DFT results

## YInN2 (space group I-42d)
MACE-MPA-0 (machine-learned potential) results
remark: without LO-TO splitting
highest zone-center phonon frequency: 528 cm⁻¹

## AlNbO4 (space group I41md), +0.75% shear strain between [001] and [100]
HSE06+BSE results
binding energy of the lowest direct exciton: 0.614 eV
refractive index at 589 nm with excitons: 2.276

## Ba2Sr2Pd (space group P4/mmm)
rSCAN results
calculated band gap: 0.00 eV

## Ba2IrNiO6 (space group No. 225), +2% biaxial strain in the (001) plane
HSE06 results
remark: doubtful: two programs disagree under PBEsol
energy relative to the unstrained cell: 6.589 meV/atom
mean in-plane stress, positive in tension: 3.905 GPa

## Mg2Zr2Cd (space group I4/mmm)
MACE-MPA-0 (machine-learned potential) results
formation energy: -0.04 eV per atom

## Cu2MgY (space group No. 225)
revTPSS results
volume: 17.8 Å³ per atom

## C6PbSi5 (space group No. 21)
r²SCAN results
formation energy: 0.03 eV per atom

## Cu3Rh (space group No. 47)
PET-OMat-S (machine-learned potential) results
formation energy: 0.05 eV per atom